Computed values

Compound  Symmetry  System  Functional  Remark  Result
AlB2-type TiB2  P6/mmm  oxygen atom occupying a boron lattice site (O_B), 1 out of 16  PBEsol+DMFT  -  maximum long-time d-shell magnetic moment in the paramagnetic phase 0.077 Bohr magnetons; largest instantaneous d-shell magnetic moment 1.560 Bohr magnetons
NbWMo2Se8  Imm2  -  GAM  doubtful: the cell's symmetry or starting geometry may have kept it from a lower structure  density of states within about 0.4 eV of the Fermi energy 0.294 states/eV per atom